First-principles data

## AcSbSe<sub>3</sub> [No. 14]
r2SCANh results
volume: 30.2 A^3/atom